intermetallic ScPtZn [Cmcm, #63], neutral antisite Pt on the Sc sublattice (PtSc), 36-atom simulation cell, with respect to the elemental phases by DFT-PBEsol -> E_f 2.0 eV